First-principles data

Compound	System	Method	Remark	Bader charge of the reacting Ti atom at the transition state [e]	Bader charge of the reacting H atom at the transition state [e]
bare rutile TiO2(110)	reaction H2O → OH* + H* (dissociative adsorption), 1.15 nm² cell	r2SCAN+rVV10	sensitive to the slab's thickness	2.38	0.64